Calculated properties

compound & case & method & remark & Al-O distance in the transition state (breaking bond) [Å] & magnitude of the transition state's imaginary frequency (rigid slab) [cm-1] & net Bader charge on the adsorbate in the transition state [e] & zero-point correction to the forward barrier [eV] \\
\hline
reaction Al(dmap)I* → AlI* + dmap* on Al-terminated NiAl(100) & dmap: 1-dimethylamino-2-propoxide & rev-vdW-DF2 & the barrier may be far too high, as the path may not begin at the reactant's lowest pose; DFT didn't follow the whole path & 2.61 & 125 & -1.40 & -0.03 \\
reaction Al(CH3CH(CH2)CH3)2(hfac)* → Al(CH3CH(CH2)CH3)2* + hfac* on Al/Cu-terminated θ-CuAl2(101) & hfac: hexafluoroacetylacetonate & rev-vdW-DF2 & the surface itself rearranges; DFT didn't follow the whole path & 4.24 & 46 & -1.59 & -0.06 \\